Calculated properties

DFT-HSE06 run on Ga DB (N_3 back-bonds) with added F, Si3N4 on polar GaN, near-interface, 0.6 Å into the GaN from its (0001) gallium-face interface with Si3N4 (interface 1) (remark: one site in one model; a metastable level; the glass itself may hold the carrier; a lower structure may be missing; the passivant also bonds to other atoms; the carrier is trapped on other atoms nearby; this method missed its lab check) finished: E_t − E_v (+1/0), GaN = 0.63 eV
DFT-r2SCAN run on Ga vacancy near the SiO2/GaN interface, polar faces, 3.3 Å into the GaN from its (0001) gallium-face interface with SiO2 (interface 1) (remark: one site in one model; the defect moves or rebonds away from this site; the same calculation in HSE06 missed its lab check) finished: E_t − E_v (+3/+2), GaN = 0.37 eV, E_t − E_v (+3/0), GaN = 0.17 eV, E_t − E_v (+2/0), GaN = 0.07 eV